{"compound": "Cs2TaBrI5", "space_group": "I4mm", "system": "bromine-site sulfur, 1/4 substitution", "method": "r²SCAN", "N(E) within ~0.4 eV of EF [states/eV per atom]": 0.651}
{"compound": "SrSc2Te4", "space_group": "P21/m", "system": "Y substituting for Sr, 1 in 4", "method": "r²SCAN", "ΔE_sub [eV]": 0.58}
{"compound": "MgVI4", "space_group": "R-3m", "system": "Ba substituting for Mg, 1 in 4", "method": "rVV10", "total spin magnetic moment of the cell [μB]": 12, "highest spin magnetic moment among all atomic sites [μB]": 2.803}
{"compound": "MnPdP", "space_group": "P-62m", "method": "PBEsol+DMFT", "max. long-lived d moment (PM state) [μB]": 2.070, "max. d-shell μ_inst [μB]": 2.645}
{"compound": "CsK2Br3", "space_group": "Immm", "system": "(010) surface, 6.9 Å film", "method": "PBEsol", "electron affinity [eV]": 1.44}
{"compound": "AmSb (americium monoantimonide)", "space_group": "R-3m", "system": "antimony-site lead, 1/14 substitution", "method": "MS-PBEl", "N(E) within ~0.4 eV of EF [states/eV per atom]": 2.370, "total spin magnetic moment of the cell [μB]": 0.000, "highest spin magnetic moment among all atomic sites [μB]": 6.513}
{"compound": "In2PSb", "space_group": "P-1", "system": "neutral P-on-In antisite (next to 1 P and 4 Sb), 36-atom cell", "method": "PBEsol", "N(E) within ~0.4 eV of EF [states/eV per atom]": 0.319}
{"compound": "WGe2 (tungsten digermanide)", "space_group": "I4/mmm", "system": "(101) facet, t_film = 12.3 Å", "method": "HSEsol", "N(E) within ~0.2 eV of EF [states/eV per atom]": 0.323}
{"compound": "Cu2ZnSiSe2Te2", "space_group": "C2", "method": "PBEsol", "polycrystalline shear modulus in the Voigt-Reuss-Hill approximation [GPa]": 28.07, "isotropic Young's modulus in the Voigt–Reuss–Hill (VRH) scheme [GPa]": 73.68, "νH": 0.312}
{"compound": "ZrW4Mo5", "space_group": "P4/mmm", "system": "(110) facet, t_film = 4.5 Å", "method": "HSE06", "electron work function [eV]": 4.49}
{"compound": "Co2NiCu2", "space_group": "R-3m", "system": "(10-11) facet, t_film = 6.4 Å", "method": "r²SCAN", "N(E) within ~0.2 eV of EF [states/eV per atom]": 0.741, "degree of spin polarisation around EF [%]": -61.49, "highest spin magnetic moment among all atomic sites [μB]": 2.057}
{"compound": "KNiRhCl6", "space_group": "P312", "system": "neutral Ni-on-Cl antisite, 27-atom cell", "method": "r²SCAN", "total spin magnetic moment of the cell [μB]": 6.999, "highest spin magnetic moment among all atomic sites [μB]": 1.561}
{"compound": "MgInSnBi", "space_group": "P4mm", "method": "r²SCAN", "formation energy from the elements [eV per atom]": 0.00}
{"compound": "RhCu5", "space_group": "C2/m", "method": "HSE06", "N(E) within ~0.2 eV of EF [states/eV per atom]": 0.262}
{"compound": "LaCu3Ge2", "space_group": "P63/mmc", "method": "r²SCAN", "unit-cell edge length a [angstrom]": 4.108, "c [angstrom]": 14.17, "crystal density [g/cc]": 7.616, "avg. NN distance rNN [angstrom]": 2.564, "smallest interatomic separation [angstrom]": 2.417}
{"compound": "Ti3Rh", "space_group": "Cmcm", "system": "(001) facet, t_film = 13.1 Å", "method": "r²SCAN", "electron work function [eV]": 4.23}
{"compound": "La6ZnIn5", "space_group": "Cmmm", "method": "SOGGA", "N(E) within ~0.4 eV of EF [states/eV per atom]": 0.803}
{"compound": "monoclinic zinc diarsenide", "system": "(001) facet, t_film = 3.9 Å", "method": "optB88-vdW", "remark": "doubtful: it includes the strain energy of another functional's geometry", "surface energy σ [J/m²]": 0.56}
{"compound": "Ag2SnTe3", "space_group": "Cc", "system": "tellurium-site selenium (site 3 of 3), 1/18 substitution", "method": "PET-OMat-S (machine-learned potential)", "ΔE_sub [eV]": -0.15}
{"compound": "Cu (copper)", "method": "SOGGA", "N(E) within ~0.4 eV of EF [states/eV per atom]": 0.298}
{"compound": "Cu2Sn3", "space_group": "R-3c", "system": "(0001) surface, 5.2 Å film", "method": "BEEF-vdW", "N(E) within ~0.2 eV of EF [states/eV per atom]": 0.465}
{"compound": "Cu3SbTe2S2", "space_group": "P1", "method": "PBEsol", "volume [Å³ per atom]": 22.8}
{"compound": "HgSnBi2", "system": "(11-20) film, about 9 Å thick ({110} on the underlying cubic axes), with Zn for the outermost Hg", "method": "HSE06", "electron work function [eV]": 4.43}
{"compound": "Cu4Zn3", "space_group": "I4/mmm", "system": "neutral copper antisite on the zinc site (next to 10 Cu and 4 Zn), periodic cell with 35 atoms", "method": "HSE06", "N(E) within ~0.4 eV of EF [states/eV per atom]": 0.224}